DFT results

crystal, system, theory, remark, shortest H-O bond length between adsorbate and surface [angstrom]
"atomic H adsorbed on bare tetragonal SrTiO3(001), SrO-ended", coverage 0.83 per nm², r2SCAN+rVV10, "a self-trapped state could be lower; the gap nearly closes, so it's sensitive to the cell and method; the real surface's reconstruction is left out; a bond of the surface opens", 0.96